| crystal | space group | system | functional | result |
|---|---|---|---|---|
| MoTaS₄ | - | nanosheet, +1.6% in-plane biaxial strain | PET-OMAD-S (machine-learned potential) | E(ε) − E(0) 6.694 meV/atom; mean in-plane 2D stress (positive = tensile) 2.176 N/m |
| γ′-Fe₄C | - | ε_biax = +2% in the (001) plane | PET-OMat-S (machine-learned potential) | E(ε) − E(0) 8.116 meV/atom; mean biaxial stress (tension positive) 5.926 GPa |
| MoW₂Si₆ | C222, orthorhombic | ε_biax = -1.2% in the (100) plane | PET-OMat-S (machine-learned potential) | E(ε) − E(0) 5.501 meV/atom; mean biaxial stress (tension positive) -5.630 GPa |
| Ga₂InN₃ | R3, rhombohedral | ε_biax = +2.4% in the (0001) plane | GFN1-xTB (tight binding) | E(ε) − E(0) 8.701 meV/atom; mean biaxial stress (tension positive) 3.942 GPa |
| IrPtSi2 | Pmc21 | +3.6% shear strain between [010] and [100] | PET-MAD-S 1.6 (machine-learned potential) | E(ε) − E(0) 7.413 meV/atom; shear stress 4.495 GPa |
| ScInO3 | R3c | -2% biaxial strain in the (0001) plane | PET-OMAD-S (machine-learned potential) | E(ε) − E(0) 9.341 meV/atom; mean biaxial stress (tension positive) -6.240 GPa |
| TaNbAsP | Imm2 | +1% biaxial strain in the (100) plane, other dimensions held | PBEsol | E(ε) − E(0) 4.354 meV/atom; mean biaxial stress (tension positive) 4.142 GPa |
| Ba2Zn3As2O2 | I4/mmm | +3% biaxial strain in the (100) plane | PET-MAD-S 1.6 (machine-learned potential) | E(ε) − E(0) 11.81 meV/atom; mean biaxial stress (tension positive) 3.150 GPa |